Simulation summary

compound, space group, theory, result
Pd2PtBi4, C2/m, r2SCAN+rVV10, DOS at E_F with SOC 0.45 per eV per atom
Sc2Pd3Sn2 intermetallic, R3m, DFT (r2SCAN), DOS at E_F with SOC 0.67 per eV per atom
La2RhPt3Sn4 intermetallic, P-4m2, DFT (r2SCAN), DOS at E_F with SOC 0.55 per eV per atom
Pd15AuSn4 intermetallic, P4/mmm, DFT (r2SCAN), DOS at E_F with SOC 0.66 per eV per atom
IrTeSe2, P1, DFT (r2SCAN), DOS at E_F with SOC 0.03 per eV per atom
Rh2Ir7 intermetallic, P-31m, DFT (r2SCAN), DOS at E_F with SOC 0.92 per eV per atom; cohesive energy including spin-orbit coupling 6.16 eV atom⁻¹
calcium iridium germanide CaIr4Ge6, I-42m, DFT (r2SCAN), DOS at E_F with SOC 0.15 per eV per atom
Hf3CrAl3Ge2, P-62m, DFT (r2SCAN), DOS at E_F with SOC 0.62 per eV per atom